First-principles data

According to CHGNet 0.3.0 (machine-learned potential), the silver chromium telluride AgCrTe2 (#166) has a volume of 29 Å³ per atom.
According to HSE06, Hf3TiAu4 (Fmm2) has a volume of 19 Å³ per atom.
According to r2SCAN, the W-Pd-Ga compound WPd6Ga (#123) has a volume of 15 Å³ per atom.
According to PBEsol, the sodium calcium bromide Na2CaBr4 (#12) has a volume of 30 Å³ per atom.